When O diffusion into the Si-terminated C49-TiSi₂(021) surface (axes a < c < b, the most weakly bound atom of an adsorbed layer of 4.9 O atoms/nm² (4 per cell), with the others left on the surface, from its most stable site up to 2.37 Å deep to that 2.37 to 4.73 Å deep) is calculated with rev-vdW-DF2 (remark: not checked against measurements; the real surface would probably be partly covered by its own adatoms), the overall energy barrier without zero-point correction is 1.71 eV, the change in the energy barrier on including zero-point energy is -0.01 eV and the frequency prefactor evaluated at 300 °C is 5.1e+12 s⁻¹.

When outward H diffusion at the (111) surface of ferromagnetic Ni (7 H adatoms per cell (14.7 per nm²), the least tightly bound one going from its lowest-energy absorbed state 2.15–4.3 Å deep to the lowest-energy one up to 2.15 Å deep, the rest staying on the surface) is calculated with BEEF-vdW on rescaled rev-vdW-DF2 geometries (remark: not checked against measurements), the overall energy barrier without zero-point correction is 0.42 eV.

We ran RPBE on rescaled rev-vdW-DF2 geometries on inward hopping of H atoms at the Al-terminated (001) facet of θ-CuAl₂ (starting at the energetically preferred surface site and ending at the preferred site in the first 2.15 Å below the surface, 1.4 H atoms/nm²) (remark: not checked against measurements) and found that its overall energy barrier without zero-point correction is 0.93 eV.

We ran r2SCAN+rVV10 on rescaled rev-vdW-DF2 geometries on N out-diffusion at the Al/Ru-terminated RuAl(110) surface (N areal density 1.3 nm⁻², from the energetically preferred site 2.15–4.3 Å below the surface to that in the top 2.15 Å) (remark: not checked against measurements; the slab may have a lower magnetic state) and found that its overall energy barrier without zero-point correction is 1.58 eV.

We ran BEEF-vdW on rescaled rev-vdW-DF2 geometries on inward transport of hydrogen atoms at the (0001)-oriented titanium surface (starting at the energetically preferred surface site and ending at the preferred site in the first 2.15 Å below the surface, 1.9 H atoms/nm²) (remark: the same calculation in rev-vdW-DF2 missed its lab check; magnetic, but relaxed without spin) and found that its overall energy barrier without zero-point correction is 1.05 eV.

When the reaction O-H* + O-Hf(OtBu)3* → (O)2Hf(OtBu)2* + tBuOH (later ligand exchange; following O-H* + Hf(OtBu)4 → O-Hf(OtBu)3* + tBuOH; the grafted Hf is bonded to two O of the surface) on hydroxylated HfO₂ (monoclinic) (-111), 2.3 terminal + 2.3 bridging OH/nm^2 (surface cell area 1.31 nm²) is calculated with RPBE//r2SCAN+rVV10 (remark: r2SCAN+rVV10 missed its lab check on barriers; a higher saddle may lie on the way; a lower path may exist; may be largely strain; other bonds change too; the saddle may be that of another motion), the overall reaction barrier, maximum energy rise from any state to a subsequent state, including product desorption is 1.21 eV.

When the reaction N-H* + Al(OiPr)3 → N-Al(OiPr)2* + iPrOH (first ligand exchange) on β-Si₃N₄(0001) surface with 6.0 NH₂/nm² and 6.0 NH/nm² (1.50 nm² surface cell) is calculated with RPBE//r2SCAN+rVV10 (remark: r2SCAN+rVV10 missed its lab check on barriers; the path ends above the lowest product, and the step's own rise may be far lower), the effective barrier with desorption included (largest climb from any state to a later one along the reaction path) is 1.17 eV.

We ran r2SCAN+rVV10 on rescaled rev-vdW-DF2 geometries on inward transport of nitrogen atoms at the (111)-oriented molybdenum surface (adsorbed nitrogen at 9.7 atoms per nm² (5 per cell), only the most loosely bound atom below the surface, moving from its most favorable site at most 2.15 Å deep to the most favorable one between 2.15 and 4.3 Å deep) (remark: not checked against measurements; the layer reconstructs the surface, and other reconstructions may be lower; metastable, as a structure with one of the layer's atoms under the surface lies lower; a whole plane shifted sideways, so it may depend on the slab's size; a lower minimum on the outer side makes the barrier from there higher; the saddle leads to a state with another adatom moved) and found that its overall energy barrier without zero-point correction is 1.27 eV.

When the ligand transfer F* + Al(CH3)3 → CH3* + AlF(CH3)2, which hands CH3 to a top Al atom (originally bonded to 2 O and 2 F; already with 2 CH3 in place of as many F) on fluorinated α-Al₂O₃ (0001) surface with an F coverage of 10.2 nm⁻² (surface unit cell of 1.37 nm²) is calculated with ωB97M-V//r2SCAN+rVV10 (remark: r2SCAN+rVV10 missed its lab check on barriers; a lower path may exist; other bonds change too; the barrier may be largely the molecule's release from another site; the product has a lower form; the starting surface has a lower form), the overall activation energy with desorption included, taken as the largest climb from any state to a later one is 4.14 eV.

When outdiffusion of nitrogen at the IrSi(011) surface with Si termination (with b < a < c, the weakest-bound member of an adsorbed layer of N at 5.1 atoms/nm² (4 per cell), the others staying on the surface, from the most stable site 2.15–4.3 Å beneath the surface to the most stable site in the first 2.15 Å beneath it) is calculated with r2SCAN+rVV10 on rescaled rev-vdW-DF2 geometries (remark: not checked against measurements; the layer reconstructs the surface, and other reconstructions may be lower; a whole plane shifted sideways, so it may depend on the slab's size), the overall energy barrier without zero-point correction is 2.10 eV.

When the ligand transfer F* + AlCl2(CH3) → Cl* + AlFCl(CH3), which hands Cl to a top Zr atom (originally bonded to 5 F and 3 O) on fluorinated m-ZrO₂(-111) with 18.0 F/nm² (surface unit cell of 1.33 nm²) is calculated with rev-vdW-DF2//r2SCAN+rVV10 (remark: r2SCAN+rVV10 missed its lab check on barriers; a higher saddle may lie on the way; a more strongly bound state lies off this path; the barrier may be largely the molecule's release from another site; the starting site has a lower form; the surface is metastable, as it has a lower form), the overall activation energy with desorption included, taken as the largest climb from any state to a later one is 1.28 eV.

We ran ωB97M-V//r2SCAN+rVV10 on the ligand transfer F* + AlCl(CH3)2 → Cl* + AlF(CH3)2, which hands Cl to a top Sc atom (originally bonded to 5 F; already with 1 Cl in place of as many F) on ScF₃(100) (5-fold-coordinated site) (surface unit cell of 1.62 nm²) (remark: r2SCAN+rVV10 missed its lab check on barriers; a higher saddle may lie on the way; a lower path may exist; a more strongly bound state lies off this path; other bonds change too; the saddle covers only part of the step; the saddle may be that of another motion) and found that its overall activation energy with desorption included, taken as the largest climb from any state to a later one is 2.41 eV.

When the ligand transfer F* + SiCl2(CH3)2 → Cl* + SiFCl(CH3)2, which hands Cl to a top Hf atom (originally bonded to 6 F) on non-crystalline HfF₄ (surface unit cell of 1.39 nm²) is calculated with HSE06-D3(BJ)//r2SCAN+rVV10 (remark: r2SCAN+rVV10 missed its lab check on barriers; a more strongly bound state lies off this path; one site of one small amorphous model), the overall activation energy with desorption included, taken as the largest climb from any state to a later one is 0.70 eV.

We ran RPBE on rescaled rev-vdW-DF2 geometries on S diffusion toward the surface at the Si-terminated (011) face of RhSi in the MnP-type structure (lattice parameters b < a < c, 1.3 S atoms per nm², most stable site 2.15–4.3 Å deep → most stable site 0–2.15 Å deep) (remark: not checked against measurements; a whole plane shifted sideways, so it may depend on the slab's size; a lower route may have been missed; the saddle leads to a state with a displaced host atom) and found that its overall energy barrier without zero-point correction is 1.62 eV.

When the ligand transfer F* + Hacac → acac* + HF, which hands acac to a top In atom (originally bonded to 3 O and 3 F) on F-terminated bixbyite In₂O₃(111) (3.4 F nm⁻²) (surface unit cell of 1.78 nm²) is calculated with ωB97M-V//r2SCAN+rVV10 (remark: r2SCAN+rVV10 missed its lab check on barriers; a barrierless path may exist; a higher saddle may lie on the way; a more strongly bound state lies off this path; no saddle was found; the barrier may be largely the molecule's release from another site; the ligand ends on another atom; the reagent may bind far more strongly at the surface's O), the overall activation energy with desorption included, taken as the largest climb from any state to a later one is 0.63 eV.

We ran RPBE//r2SCAN+rVV10 on the ligand transfer F* + BCl3 → Cl* + BFCl2, which hands Cl to a top Cd atom (originally bonded to 7 F) on CdF₂(111) surface (surface unit cell of 1.50 nm²) (remark: r2SCAN+rVV10 missed its lab check on barriers; a barrierless path may exist; a more strongly bound state lies off this path; the saddle may be that of another motion) and found that its overall activation energy with desorption included, taken as the largest climb from any state to a later one is 0.13 eV.

We ran HSE06-D3(BJ)//r2SCAN+rVV10 on the etch step (*O)3SiF + HF(g) + H2O(g) → (*O)2SiF2 + *OH + H2O(g) (HF breaking the Si-O back bond, with H2O as the proton's relay; biaxially strained by -2%) on α-cristobalite SiO2(101) with 4.9 single silanols per nm² (1.57 nm² cell) (remark: r2SCAN+rVV10 missed its lab check on barriers; a better way to the gas may need less) and found that its effective barrier (largest energy rise from an earlier to a later state along the pathway, including desorption) is 1.60 eV.

When the reaction O-H* + GaBr3 → O-GaBr2* + HBr (first ligand exchange) on hydroxylated β-Ga₂O₃(010) surface (5.8 terminal OH nm⁻², 5.8 bridging OH nm⁻²) (surface cell area 1.37 nm²) is calculated with r2SCAN+rVV10 (remark: this method missed its lab check on barriers; a lower path may exist; the path ends above the lowest product, and the step's own rise may be far lower; the saddle may be that of another motion), the overall reaction barrier, maximum energy rise from any state to a subsequent state, including product desorption is 1.25 eV.

When the etch step *Zn + *OH + HF(g) → *Zn-F + H2O(g) (HF turning OH into H2O, with its F going to Zn) on OH-terminated a-InGaZnO₄, 6.9 OH/nm² (surface unit cell of 1.16 nm²) is calculated with rev-vdW-DF2//r2SCAN+rVV10 (remark: not checked against measurements; a better way to the gas may need less; one patch of a glass that a learned potential made; the saddle covers only part of the step; the surface is metastable, as it has a lower form), the overall activation energy with desorption included, taken as the largest climb from any state to a later one is 1.38 eV.

We ran r2SCAN+rVV10 on rescaled rev-vdW-DF2 geometries on outward oxygen transport at the (100)-oriented copper surface (subsurface (up to 2.15 Å deep) → surface, most stable site of each, for the weakest-bound O at 5.1 atoms/nm² (3/cell), others still adsorbed) (remark: not checked against measurements) and found that its overall energy barrier without zero-point correction is 0.51 eV.

When the ligand transfer F* + Sn(acac)2 → acac* + SnF(acac), which hands acac to a top Sn atom (originally bonded to 5 O and 1 F) on fluorinated rutile SnO₂ (110) facet with 9.3 × 10¹⁴ F atoms/cm² (surface unit cell of 1.29 nm²) is calculated with r2SCAN+rVV10 (remark: this method missed its lab check on barriers; a higher saddle may lie on the way; a lower path may exist; a structure isn't fully relaxed; its electronic state is in doubt; sensitive to the slab's thickness; the saddle may be that of another motion), the overall activation energy with desorption included, taken as the largest climb from any state to a later one is 3.61 eV.

When the reaction N-H* + Ti(NMe2)4 → N-Ti(NMe2)3* + HNMe2 (first ligand exchange) on GaN(10-10) surface with one NH₂ bonded to each topmost Ga atom and one H to each topmost N atom (0.99 nm² surface cell) is calculated with rev-vdW-DF2//r2SCAN+rVV10 (remark: r2SCAN+rVV10 missed its lab check on barriers; includes a rearrangement after desorption), the effective barrier with desorption included (largest climb from any state to a later one along the reaction path) is 0.82 eV.

When the ligand transfer F* + SnCl2 → Cl* + SnFCl, which hands Cl to a top Zn atom (originally bonded to 4 F and 1 O) on fluorine-passivated wurtzite ZnO(10-10) with 11.9 fluorine atoms per nm² (surface unit cell of 1.34 nm²) is calculated with ωB97M-V//r2SCAN+rVV10 (remark: r2SCAN+rVV10 missed its lab check on barriers; a higher saddle may lie on the way; a lower path may exist; a more strongly bound state lies off this path; no saddle was found; the surface is metastable, as it has a lower form), the overall activation energy with desorption included, taken as the largest climb from any state to a later one is 1.54 eV.

When the etch step *Ga + *AsH2 + HBr(g) → *Ga-Br + AsH3(g) (HBr turning AsH2 into AsH3, with its Br going to Ga; once the site has reacted with 2 HBr) on adsorbate-free In₀.₅Ga₀.₅As(110) (1.46 nm² supercell) is calculated with rev-vdW-DF2//r2SCAN+rVV10 (remark: not checked against measurements; a better way to the gas may need less; a higher saddle may lie on the way; a lower path may exist; includes a rearrangement after desorption; the alloy is an ordered stand-in), the effective barrier (largest energy rise from an earlier to a later state along the pathway, including desorption) is 0.61 eV.